First-principles data

When the (110) surface of Nb₂FePd (P4/mmm) (thickness t = 7.9 Å) is calculated with r2SCAN meta-GGA, the avg. NN distance rNN is 2.559 Å, the slab thickness between the outermost nuclei is 5.982 Å and the shortest interatomic distance is 2.466 Å.